Computed values

Task: estimate the HSEsol result for LuZn8Co15S32 [R-3m].
Answer: cell volume per atom 15.6 Å3/atom

Q: What does PBE0 give for CaSiF6 [R-3]?
A: The cell volume per atom is 15.1 Å3/atom.

Task: estimate the r2SCAN+rVV10 result for CsSeS3 [P1, triclinic].
Answer: cell volume per atom 31.7 Å3/atom

Q: What does vdW-DF3-opt2 give for Ta3TeBr7 [P3m1, trigonal]?
A: The cell volume per atom is 26.9 Å3/atom.

Task: estimate the r2SCAN+U result for Th2Mg7O11 [P4/nmm, tetragonal].
Answer: cell volume per atom 11.0 Å3/atom

Q: What does r2SCAN give for Ti13Ta4O4N15 [P-3m1]?
A: The cell volume per atom is 10.1 Å3/atom.

Q: What does r2SCAN+rVV10 give for BaK2SiTe4 [P-42_1c, tetragonal]?
A: The cell volume per atom is 36.0 Å3/atom.

Q: What does r2SCAN give for W2TaTi2C5 [R-3m, rhombohedral]?
A: The cell volume per atom is 10.3 Å3/atom.